DFT results

Compound, Functional, Result, measured
Lu₂Si₂O₇ (110) covered by body-centered cubic W (110), r2SCAN+rVV10, smallest cross-interface atomic separation 2.15 Å; interfacial dipole energy 1.56 eV, -
"GaSb (100) on InAs (100), fit 3", r2SCAN+rVV10 with dielectric-dependent hybrid r2SCAN band edges, VBO (GaSb relative to InAs) 0.58 eV, "the interface of GaSb with InAs: valence band offset = 0.51 eV (GaSb's edge is the higher, 300 K, from measured broken-gap overlap plus InAs gap)"
ZrNi3 on ZnO(000-1), DFT (r2SCAN), interface energy E_int -0.91 J m-2, -
P6/mmm SrPd5(0001) on P-3m1 SrZn2P2(0001), r2SCAN+rVV10, smallest cross-interface atomic separation 2.34 Å; interfacial dipole energy 0.73 eV, -